r2SCAN+rVV10 predicts that the band of the symmetric stretch of H bonded to Ge and Si (one mode per cell) at the reacting site after the step Ge2H6(g) → Ge2H5* + H* (at the two atoms of one dimer (bare Si and bare Ge)) on clean Si(001)-2×1 (2.4 nm² cell) (remark: not checked against measurements; the product may have lower forms) has an I_IR per cell (E ⊥ surface) of 3.5 km/mol.
rev-vdW-DF2 gives the band of the symmetric Si-N stretch of NH bonded to two Si (mixed with the symmetric Si-O stretch of O bonded to C and Si; one mode per cell) at the reacting site after the step N-H* + SiPh(OMe)3 → N-SiPh(OMe)2* + MeOH on β-Si3N4(0001) with 6.0 NH2/nm² and 6.0 NH/nm² (cell area 1.5 nm²) (remark: not checked against measurements; the product may have lower forms) an I_IR per cell (E ⊥ surface) of 0.2 km/mol.